Simulation summary

Q: What does DD-RSH-CAM give for a lanthanum-on-silicon substitution (La_{Si}) in 4H-SiC (2a site, CN = 4 (C), d_avg = 1.88 Å)?
A: The closest lanthanum–carbon distance, charge state +2 is 2.29 Å, the displacement of La from the lattice site in charge state +2 is 0.12 Å, the closest lanthanum–carbon distance, charge state +1 is 2.30 Å, the displacement of La from the lattice site in charge state +1 is 0.18 Å, the closest lanthanum–carbon distance, charge state 0 is 2.30 Å and the displacement of La from the lattice site in charge state 0 is 0.20 Å.